{"formula": "Pnma NiGe(101) on F-43m AlAs(110)", "xc": "r2SCAN+rVV10 with HSE06 band edges", "remark": "this method failed a lab check: a barrier's change between two metals on one substrate", "electron barrier [eV]": 0.931, "hole barrier [eV]": 1.05}
{"formula": "calcium monosilicide on top of Ga2AsSb(001)", "xc": "r2SCAN with HSE06 band edges", "remark": "this method failed a lab check: a barrier's change between two contacts on one III–V crystal; this method failed a lab check: a barrier's change between two nitrides or other such compounds on Si or Ge", "electron barrier [eV]": -0.134, "hole barrier [eV]": 0.546}
{"formula": "cubic titanium nitride (100) on perovskite gadolinium orthogallate (100)", "xc": "r2SCAN+rVV10 with HSE06 band edges", "remark": "this method failed a lab check: a barrier's change between two metals on one substrate; 4f levels left out", "electron barrier [eV]": 1.41, "hole barrier [eV]": 4.41}
{"formula": "tetragonal CoPt(001) on stannite Cu2CdGeTe4(001)", "xc": "r2SCAN+rVV10 with HSE06 band edges", "remark": "this method failed a lab check: a barrier's change between two metals on one substrate", "electron barrier [eV]": -0.0355, "hole barrier [eV]": 0.561}
{"formula": "hexagonal PtSb(10-10) on monoclinic AlGa3N4(010) [wurtzite (11-20)]", "xc": "r2SCAN+rVV10 with HSE06 band edges", "remark": "this method failed a lab check: a barrier's change between two metals on one substrate", "electron barrier [eV]": 1.55, "hole barrier [eV]": 2.19}
{"formula": "fcc palladium(110) on tetragonal zinc tin phosphide (110)", "xc": "r2SCAN+rVV10 with HSE06 band edges", "remark": "this method failed a lab check: a barrier's change between two metals on one substrate", "electron barrier [eV]": 1.16, "hole barrier [eV]": 0.561}
{"formula": "P42/mnm IrO2(110) on F-43m YPtSb(110)", "xc": "r2SCAN+rVV10 with HSE06 band edges", "remark": "this method failed a lab check: a barrier's change between two metals on one substrate", "electron barrier [eV]": 0.530, "hole barrier [eV]": 0.112}
{"formula": "Mo(110) on K-ended KMgF3(001) (cubic perovskite structure)", "xc": "r2SCAN+rVV10 with HSE06 band edges", "electron barrier [eV]": 5.35}
{"formula": "α-Al(100) on layered antiperovskite Na4OI2(001)", "xc": "r2SCAN+rVV10 with HSE06 band edges", "remark": "this method failed a lab check: a barrier's change between two metals on one substrate", "electron barrier [eV]": 2.32, "hole barrier [eV]": 1.40}
{"formula": "tetragonal Nb3Si2(100) on tetragonal silver indium sulfide (110)", "xc": "r2SCAN+rVV10 with HSE06 band edges", "remark": "this method failed a lab check: a barrier's change between two metals on one substrate", "electron barrier [eV]": 0.367, "hole barrier [eV]": 1.09}
{"formula": "P21/c Co2Al9(001) on I-42m Cu2CdSnTe4(001)", "xc": "r2SCAN+rVV10 with HSE06 band edges", "remark": "this method failed a lab check: a barrier's change between two metals on one substrate", "electron barrier [eV]": 0.385, "hole barrier [eV]": 0.128}
{"formula": "hexagonal LaCu2(0001) on orthorhombic barium metaniobate (001)", "xc": "r2SCAN+rVV10 with HSE06 band edges", "remark": "this method failed a lab check: a barrier's change between two metals on one substrate", "electron barrier [eV]": 0.389, "hole barrier [eV]": 3.95}
{"formula": "P4/mmm TiAlN2(001) [rock salt (100)] on R3m InGaZnO4(11-20)", "xc": "r2SCAN+rVV10 with HSE06 band edges", "remark": "this method failed a lab check: a barrier's change between two metals on one substrate", "electron barrier [eV]": -0.211, "hole barrier [eV]": 3.20}
{"formula": "palladium(001) on barium fluoride (111) (fluorite type)", "xc": "r2SCAN+rVV10 with HSE06 band edges", "electron barrier [eV]": 4.07}
{"formula": "CsCl-type NdZn(111) on trigonal CaMg2As2(0001)", "xc": "r2SCAN+rVV10 with HSE06 band edges", "remark": "this method failed a lab check: a barrier's change between two metals on one substrate; 4f levels left out", "electron barrier [eV]": 0.579, "hole barrier [eV]": 1.26}
{"formula": "cubic MgPd(100) on monoclinic arsenic triselenide (010), lattice match 2", "xc": "r2SCAN+rVV10 with HSE06 band edges", "remark": "this method failed a lab check: a barrier's change between two metals on one substrate", "electron barrier [eV]": 1.16, "hole barrier [eV]": 0.805}
{"formula": "aluminum(001) on aluminum fluoride (11−20) (rhombohedral trifluoride type)", "xc": "r2SCAN+rVV10 with HSE06 band edges", "electron barrier [eV]": 1.20}
{"formula": "calcium on top of aluminum arsenide (110)", "xc": "r2SCAN with HSE06 band edges", "remark": "this method failed a lab check: a barrier's change between two contacts on one III–V crystal; this method failed a lab check: a barrier's change between two nitrides or other such compounds on Si or Ge", "electron barrier [eV]": 0.474, "hole barrier [eV]": 1.52}
{"formula": "tetragonal VNi3(001) on tetragonal barium tungstate (112), lattice match 2", "xc": "r2SCAN+rVV10 with HSE06 band edges", "remark": "this method failed a lab check: a barrier's change between two metals on one substrate", "electron barrier [eV]": 1.37, "hole barrier [eV]": 4.84}
{"formula": "α-Al(100) on β-BaCu4S3(010), lattice match 2", "xc": "r2SCAN+rVV10 with HSE06 band edges", "remark": "this method failed a lab check: a barrier's change between two metals on one substrate", "electron barrier [eV]": 0.293, "hole barrier [eV]": 0.573}
{"formula": "hexagonal hafnium(0001) on cubic barium sulfide (100), lattice match 2", "xc": "r2SCAN+rVV10 with HSE06 band edges", "remark": "this method failed a lab check: a barrier's change between two metals on one substrate", "electron barrier [eV]": 0.0141, "hole barrier [eV]": 3.05}
{"formula": "silver on top of gallium antimonide (100)", "xc": "r2SCAN with HSE06 band edges", "remark": "this method failed a lab check: a barrier's change between two contacts on one III–V crystal; this method failed a lab check: a barrier's change between two nitrides or other such compounds on Si or Ge", "electron barrier [eV]": 0.395, "hole barrier [eV]": 0.143, "experiment": "Ag on GaSb: Schottky barrier for electrons = 0.45 eV (300 K, n-type, highest reported value)"}
{"formula": "delafossite PtCoO2(0001) on monoclinic indium germanate (010)", "xc": "r2SCAN+rVV10 with HSE06 band edges", "remark": "this method failed a lab check: a barrier's change between two metals on one substrate", "electron barrier [eV]": 0.495, "hole barrier [eV]": 3.38}
{"formula": "fcc platinum(111) on rhombohedral indium borate (10-11), lattice match 2", "xc": "r2SCAN+rVV10 with HSE06 band edges", "remark": "this method failed a lab check: a barrier's change between two metals on one substrate", "electron barrier [eV]": 1.88, "hole barrier [eV]": 2.88}